Q: What does ωB97M-V//r2SCAN+rVV10 give for the reaction O-H* + Ru(EtCp)(dmpd) → O-Ru(dmpd)* + EtCpH (Ru(EtCp)(dmpd) = (2,4-dimethylpentadienyl)(ethylcyclopentadienyl)ruthenium) on OH-terminated amorphous SiO2 (4.1 OH nm⁻²) (1.45 nm² supercell) (remark: r2SCAN+rVV10 missed its lab check on barriers; an approximate top, which may be no true saddle; one patch of a glass that a learned potential made; the saddle may be that of another motion; the slab has a lower form)?
A: The Ea from the adsorbed state is 1.65 eV and the saddle-point energy relative to the isolated reactants is 0.33 eV.

Task: estimate the ωB97X-D3(BJ) result for the gas-phase ligand exchange Ir(CH2CHCH2)(CO)3 + Si2H6 → IrH(CO)3 + CH2CHCH2SiH2SiH3.
Answer: d(Ir-C) for the reacting bond of reactant 1 2.13 angstrom, Mayer bond order of the reacting Ir-C bond in the first reactant 1.79, Hirshfeld charge q_Ir in reactant 1 0.07 e, reacting Si-H bond distance in reactant 2 1.49 angstrom, Mayer bond order of the reacting Si-H bond in the second reactant 0.95 and Hirshfeld stockholder charge on the Si atom where the second reactant reacts 0.2 e

Q: What does HSE06+D3(BJ)//r2SCAN+rVV10 give for an isolated Ag adatom on H-covered Si(111) (H bound 1:1 to the top-layer Si atoms) (non-reacted adsorption configuration) (remark: the same calculation in r2SCAN+rVV10 missed its lab check)?
A: The binding energy relative to the free atom (positive = bound) is 0.54 eV.

Q: What does r2SCAN-D4//ωB97X-D3(BJ) give for the gas-phase dissociative electron attachment e⁻ + YMeCl2 → YMeCl⁻ + Cl (remark: not checked against measurements)?
A: The thermodynamic threshold energy at 0 K is 4.37 eV.

Task: estimate the DFT (PBEsol) result for Mn at the Σ11 (332)[1-10] symmetric tilt grain boundary in fcc Cu (0.83 solute atoms per nm²) (remark: the same calculation in r2SCAN missed its lab check).
Answer: segregation energy at the most stable site, relative to the most stable site in bulk Cu (negative = bound) -0.15 eV

Q: What does harmonic transition-state theory on RPBE//rev-vdW-DF2 give for chlorine transfer from ScCl2* to the Sc/Si-terminated ScSi(010) surface (c < a < b axis convention) to give ScCl* and Cl* (remark: the program warned about an electronic state; no saddle was found on the path)?
A: The base-10 logarithm of the forward reaction rate constant in s⁻¹ at 200 °C is 3.3, the base-10 logarithm of the forward reaction rate constant in s⁻¹ at 300 °C is 5.1, the base-10 logarithm of the forward reaction rate constant in s⁻¹ at 400 °C is 6.4 and the log10 of the reverse reaction rate per site in s⁻¹ at unit coverages and 300 °C is 11.8.

Task: estimate the r2SCAN with HSE06 band edges result for a Ni interstitial in tetragonal ZrO2 (using elemental reference phases for the atomic chemical potentials) (remark: a lower state may be missing; not checked against measurements).
Answer: energy of defect formation with the Fermi level at the gap centre 2.07 eV and preferred defect charge q with the electron chemical potential at mid-gap 2 e

Q: What does DFT (PBEsol) give for an ordered alloy with S on 1 of 8 As sites in GaAs (F-43m) (neutral Ga8As7S cell of symmetry F-43m)?
A: The mean a-axis lattice parameter in terms of the host cell is 5.671 angstrom.